Calculated properties

r2SCAN+rVV10//rev-vdW-DF2 run on CH₂C(CH)N on Si-terminated h-MoSi₂(101̄1) (remark: the same calculation in rev-vdW-DF2 missed its lab check) finished: reaction energy to form it from the gases CH₄, NH₃ and H₂ = 3.25 eV
r2SCAN ΔSCF on r2SCAN+rVV10 geometries run on bare alpha-Al₂O₃ (0001), O atom (bonded to C, and to Al of the surface; one of 3 alike) of intact adsorbed W(CO)6, adsorbed at an areal density of 0.73/nm² (remark: its lab check passed, but had no case like this) finished: O 1s XPS shift due to initial-state effects, measured from the substrate's own peak = 5.64 eV